Crystal  Space group  Case  Functional  Calculated E_gap [eV]
CoSi2  -  (110) film, about 8 Å thick, with W for the outermost Si  LDA  0.00
monoclinic NaHS  P21/m  -  r²SCAN  4.02
W3Ti2SiC6  P-62m  -  rSCAN  0.00
hexagonal ordered GaSe0.5S0.5  P63mc  2D slab, thickness 1 layer  PBE  2.23